First-principles data

Crystal  Symmetry  Case  Theory  Result
Nb2Mo7W5  Pm  -  r2SCAN  density of states within about 0.4 eV of the Fermi level 0.456 states/eV per atom; energy of mixing from NbMo6 and NbW6 in the R-3m structure -1.874 meV/atom
tetragonal Fe₇Ni  #139  -  r2SCAN  density of states within about 0.4 eV of the Fermi level 0.530 states/eV per atom; spin polarisation near the Fermi level -51.58 %; largest spin moment on one atom 2.907 μB
trigonal Zr₃IrRhNiAl₃  #143  Al_Zr×, 27-atom simulation cell  r2SCAN+SOC  density of states within about 0.4 eV of the Fermi level 0.508 states/eV per atom
cubic Ti₆IrPd  #200  Cu_Ir, 1 in every 4 substituted  LDA  density of states within about 0.4 eV of the Fermi level 1.380 states/eV per atom
MoPt3  P4/mmm  -  r2SCAN  density of states within about 0.4 eV of the Fermi level 0.782 states/eV per atom
monoclinic Ca₂LaCu₄Si₄  #12  -  MS-PBEl  density of states within about 0.4 eV of the Fermi level 0.427 states/eV per atom
cubic MgCu₆O₈  #225  Mg_Cu×, 30-atom simulation cell  LDA  density of states within about 0.4 eV of the Fermi level 0.400 states/eV per atom
monoclinic Y₃LuSi₄  #8  -  optPBE-vdW  density of states within about 0.4 eV of the Fermi level 0.528 states/eV per atom; energy of mixing from YSi and LuSi in the Cmcm structure 4.717 meV/atom
tetragonal MoCuAl₄  #139  -  r2SCAN+D3(BJ)  density of states within about 0.4 eV of the Fermi level 0.162 states/eV per atom
orthorhombic Sr₅Au₂Ga  #69  -  HISS  density of states within about 0.4 eV of the Fermi level 0.591 states/eV per atom
tetragonal Pd₇InBi₂Te₂  #139  -  LDA  density of states within about 0.4 eV of the Fermi level 0.416 states/eV per atom
η-carbide-type Ti₄Cu₂O  -  Ag_Ti (6-fold site), 1 in every 16 substituted  SOGGA11  density of states within about 0.4 eV of the Fermi level 1.034 states/eV per atom; net spin moment of the cell 0.003 μB; largest spin moment on one atom 0.000 μB